rhombohedral Re1 V1 (No. 166) / SOGGA / calculated band-gap energy 0.00 eV